Mn₂Ti₃O₈ [C2/m] by r2SCAN (remark: not the ground state) => average distance from Mn to its 5 nearest neighbors 2.191 Å